DFT results

Calculations on the reaction Si-H + H2 → Si-H + H2 of one molecule with one Si-H bond in a-SiN:H with 20 at.% H (Si44N62H26 model) (at one 1.47 Å bond picked as typical, with the attacked Si bonded to 1 H and 3 N, and the leaving H to 1 Si, with the molecule beside it, before it reacts) with r2SCAN+rVV10 (remark: the glass is a bond-switching model) yield a distance from the attacked Si to the leaving H of 1.47 Å, a distance from the attacked Si to the molecule's attacking H of 3.92 Å, a distance from the molecule's attacking H to the transferred H of 0.75 Å and a distance from the leaving H to the transferred H of 2.14 Å.